Computed values

clean Co(0001), surface Co atom (bonded to 9 Co, and to 2 F of the adsorbate; 0.1 Å above the adsorbate-free surface's top heavy atom) beside reacted XeF2 (split into Xe (with no bond to the surface) and 2 × F (on Co)), at a coverage of 1.19/nm² by r²SCAN on r²SCAN+rVV10 geometries (remark: other products may be lower) -> initial-state Bader charge of Co (no core hole) 0.36 e, Bader charge on core-ionised Co, counting the hole's positive charge 0.20 e, on-site spin magnetic moment μs of Co (ground state, no core hole) 2.03 Bohr magnetons, site-resolved Co spin moment after core-hole creation 0.68 Bohr magnetons
clean Si-Co-Si trilayer-terminated CoSi2(111), surface Co atom (bonded to H and 7 Si, and to Al of the adsorbate; 0.4 Å below the adsorbate-free surface's top heavy atom) beside reacted AlHMe2 (split into CH3Al (on Co and Si), H (on Co and Si) and CH3 (on Si)), at a coverage of 0.91/nm² by r²SCAN on r²SCAN+rVV10 geometries (remark: other products may be lower) -> initial-state Bader charge of Co (no core hole) -0.91 e, Bader charge on core-ionised Co, counting the hole's positive charge -0.64 e